compound  symmetry  system  functional  calculated energy gap [eV]
Al3Pt4La  No. 166  (11-20) plane strained biaxially by +0.75%  r2SCAN+SOC  0.00
GeSi5C2  Pmm2  -  r2SCAN  0.00